formula & symmetry & system & method & remark & WF shift vs. the pristine surface [eV] \\
\hline
Cu & Fm-3m, #225 & Mo impurity on the (111) surface, surface: vicinal (332) (unreconstructed), step: B (close-packed, triangular microfacet), terrace width: 11.7 Å, line density: 1 Mo/7.6 Å of step, site: substitutional Mo_Cu (top layer, step foot) & DFT (PBEsol) & converged only to about 0.04 eV & 0.15 \\
Ru & P6_3/mmc, #194 & Sn impurity on the (0001) surface, (01-19) vicinal, no reconstruction, terraces averaging 10.5 Å in width separated by alternating A- and B-type steps, for the close-packed A-step with a square microfacet, coverage of one Sn per 8.1 Å of step, Sn adatom in a threefold hcp hollow of the terrace & DFT (PBEsol) & converged only to about 0.04 eV & -0.09 \\